Simulation summary

r²SCAN run on dimanganese arsenide in Pm, no. 6 finished: plasma frequency = 1.60 eV, RMS Fermi velocity = 1.72 ×10⁵ m/s, figure of merit ρ_0λ = 36.0 ×10⁻¹⁶ Ω m², smallest principal plasma frequency = 1.04 eV, largest intraband plasma frequency = 2.09 eV, resistivity–mean free path product along the best axis = 21.8 ×10⁻¹⁶ Ω m²